| Crystal | Space group | System | Theory | Remark | Result | lab value |
|---|---|---|---|---|---|---|
| AlTa | P4/mmm, #123 | ε = +2% along [001], all other strain components zero | GGA-PBEsol | doubtful | electronic DOS in a window of about ±0.2 eV centered on the Fermi energy 0.346 states/eV per atom | - |
| bcc Fe | - | (111) in-plane biaxial strain of +3% | WC | - | electronic DOS in a window of about ±0.2 eV centered on the Fermi energy 0.933 states/eV per atom; average band velocity magnitude at EF 4.091 10⁵ m/s; spin polarisation near the Fermi level 44.30 %; maximum atom-resolved spin moment 2.161 μ_B | unstrained Fe (Im-3m): ordered moment 2.2 μB (for Fe, polarized neutron diffraction) |
| rock-salt InN | Fm-3m, #225 | - | vdW-DF2 | doubtful | electronic DOS in a window of about ±0.2 eV centered on the Fermi energy 0.148 states/eV per atom | - |
| Ti4Si3Ge | P2/m, #10 | (001) in-plane biaxial strain of -1% | GGA-PBE | - | electronic DOS in a window of about ±0.2 eV centered on the Fermi energy 0.548 states/eV per atom; total energy per atom referenced to zero strain 2.006 meV atom⁻¹; mean in-plane stress σ∥ (positive = tensile) -1.730 GPa | - |
| L12 Ni3Fe | Pm-3m | - | RPBE | - | electronic DOS in a window of about ±0.2 eV centered on the Fermi energy 0.710 states/eV per atom; average band velocity magnitude at EF 3.447 10⁵ m/s; spin polarisation near the Fermi level -59.24 %; maximum atom-resolved spin moment 3.100 μ_B | ordered moment 3 μB (for Fe, ordered alloy, approximate value, neutron scattering) |
| Pr3AlC | Pm-3m | - | r²SCAN | doubtful: the cells may be in different spin or electronic states, so their differences needn't come from the stated change | electronic DOS in a window of about ±0.2 eV centered on the Fermi energy 2.143 states/eV per atom; spin polarisation near the Fermi level 73.73 %; maximum atom-resolved spin moment 1.976 μ_B | - |
| ZrCo2Si2 | I4/mmm, #139 | under uniaxial strain of -2.25% in the [110] direction | GGA-PBEsol | - | electronic DOS in a window of about ±0.2 eV centered on the Fermi energy 0.477 states/eV per atom; total energy per atom referenced to zero strain 7.143 meV atom⁻¹; longitudinal stress in uniaxial tension (+) or compression (−) -8.069 GPa | - |
| TiZr2HfN4 | Pmm2, #25 | (001) in-plane biaxial strain of +2%, no out-of-plane cell relaxation | SCAN | doubtful: the k-mesh, or the interpolation on it, may be too coarse | electronic DOS in a window of about ±0.2 eV centered on the Fermi energy 0.303 states/eV per atom | - |
| PtTe2 | P-3m1 | - | r²SCAN | - | electronic DOS in a window of about ±0.2 eV centered on the Fermi energy 0.396 states/eV per atom; average band velocity magnitude at EF 5.983 10⁵ m/s | - |
| AlNiCu2 | Fm-3m, #225 | - | optB88-vdW | - | electronic DOS in a window of about ±0.2 eV centered on the Fermi energy 0.413 states/eV per atom; average band velocity magnitude at EF 7.992 10⁵ m/s | - |
| α′-FeCo | - | - | r²SCAN | - | electronic DOS in a window of about ±0.2 eV centered on the Fermi energy 0.246 states/eV per atom; average band velocity magnitude at EF 7.766 10⁵ m/s; spin polarisation near the Fermi level 13.21 %; maximum atom-resolved spin moment 3.212 μ_B | ordered moment 2.8 μB (for Fe, ordered alloy, approximate, neutron diffraction and magnetization) |
| GaInP2 | R-3m, #166 | - | GGA-PBE | - | electronic DOS in a window of about ±0.2 eV centered on the Fermi energy 0.553 states/eV per atom; average band velocity magnitude at EF 6.855 10⁵ m/s | - |
| TaHfB2 | P4/mmm, #123 | at the lattice parameters of HfTaC2 | GGA-PBEsol | - | electronic DOS in a window of about ±0.2 eV centered on the Fermi energy 0.281 states/eV per atom; average band velocity magnitude at EF 8.343 10⁵ m/s; G_VRH 170.7 GPa; E_VRH 435.0 GPa; elastic stiffness c11 528.6 GPa; elastic stiffness c12 308.9 GPa | - |
| InBP2 | P-6m2, #187 | - | DFT-LDA | doubtful | electronic DOS in a window of about ±0.2 eV centered on the Fermi energy 0.194 states/eV per atom | - |
| AlInP2 | R-3m, #166 | - | GGA-PBE | - | electronic DOS in a window of about ±0.2 eV centered on the Fermi energy 0.493 states/eV per atom; average band velocity magnitude at EF 5.619 10⁵ m/s | - |
| Ni5PtMn2 | Cmmm, #65 | - | GGA-PBE | - | electronic DOS in a window of about ±0.2 eV centered on the Fermi energy 0.992 states/eV per atom; spin polarisation near the Fermi level 11.78 %; maximum atom-resolved spin moment 3.126 μ_B | - |
| Sn2Ni2CuAg3 | P-4m2, #115 | - | r²SCAN | - | electronic DOS in a window of about ±0.2 eV centered on the Fermi energy 0.403 states/eV per atom | - |
| L10 MnGa | P4/mmm | - | r²SCAN | - | electronic DOS in a window of about ±0.2 eV centered on the Fermi energy 0.492 states/eV per atom; average band velocity magnitude at EF 5.204 10⁵ m/s; spin polarisation near the Fermi level -22.13 %; maximum atom-resolved spin moment 2.981 μ_B | - |
| MoTaGeSi3 | Amm2, #38 | (001) in-plane biaxial strain of +1.5%, no out-of-plane cell relaxation | GGA-PBE | - | electronic DOS in a window of about ±0.2 eV centered on the Fermi energy 0.268 states/eV per atom | - |
| Ti2YLaSe6 | Fm-3m, #225 | - | GGA-PBE | - | electronic DOS in a window of about ±0.2 eV centered on the Fermi energy 0.519 states/eV per atom | - |
| shandite Sn2Ni3S2 | - | (11-20) in-plane biaxial strain of +3% | GGA-PBEsol | - | electronic DOS in a window of about ±0.2 eV centered on the Fermi energy 0.546 states/eV per atom; total energy per atom referenced to zero strain 12.23 meV atom⁻¹; mean in-plane stress σ∥ (positive = tensile) 3.899 GPa | - |
| ScBi2TiO6 | R3 | - | GGA-PBE | - | electronic DOS in a window of about ±0.2 eV centered on the Fermi energy 0.236 states/eV per atom | - |
| CuPtV2Sc2 | P4/mmm, #123 | P = 8 GPa | WC | - | electronic DOS in a window of about ±0.2 eV centered on the Fermi energy 0.884 states/eV per atom | - |
| Pd2YSi2 | I4/mmm, #139 | - | SCAN | - | electronic DOS in a window of about ±0.2 eV centered on the Fermi energy 0.459 states/eV per atom | - |
| TaZrCSi | R3m, #160 | - | DFT-LDA | - | electronic DOS in a window of about ±0.2 eV centered on the Fermi energy 0.648 states/eV per atom; average band velocity magnitude at EF 4.003 10⁵ m/s | - |
| CdSiSeTe2 | R3m, #160 | (0001) in-plane biaxial strain of -3.6% | r2SCAN+rVV10 | doubtful: the k-mesh, or the interpolation on it, may be too coarse | electronic DOS in a window of about ±0.2 eV centered on the Fermi energy 0.407 states/eV per atom | - |
| VTa3Si4 | Pmm2 | - | DFT-LDA | - | electronic DOS in a window of about ±0.2 eV centered on the Fermi energy 0.401 states/eV per atom | - |
| TiMoSeTe3 | - | sheet | GGA-PBE | - | electronic DOS in a window of about ±0.2 eV centered on the Fermi energy 0.591 states/eV per atom | - |
| TiMoCSn | Pmm2, #25 | P = 1.5 GPa | GGA-PBEsol | - | electronic DOS in a window of about ±0.2 eV centered on the Fermi energy 1.066 states/eV per atom | - |
| HfMoN2 | P-3m1 | - | r²SCAN | doubtful | electronic DOS in a window of about ±0.2 eV centered on the Fermi energy 0.255 states/eV per atom; average band velocity magnitude at EF 3.691 10⁵ m/s | - |
| AgAuMg2 | Fm-3m, #225 | (111) in-plane biaxial strain of +3% | DFT-LDA | - | electronic DOS in a window of about ±0.2 eV centered on the Fermi energy 0.270 states/eV per atom; average band velocity magnitude at EF 12.60 10⁵ m/s; mean in-plane stress σ∥ (positive = tensile) 5.148 GPa | - |
| AgW6 | Fmmm, #69 | - | GGA-PBE | - | electronic DOS in a window of about ±0.2 eV centered on the Fermi energy 0.531 states/eV per atom | - |